With HSE06 hybrid DFT, we obtain for Sc3SeS2 (Immm, #71) a volume of 18.3 A^3/atom.
With HSEsol, we obtain for RbPtH2 (Cmcm, #63) a volume of 20.2 A^3/atom.